Simulation summary

- Ca1 Ir4 Y1 in F-43m, Ir_Y⁰ center, relative to the pure elements, supercell of 24 atoms: OFR2 (remark: doubtful: it includes the strain energy of another functional's geometry) formation energy 4.67 eV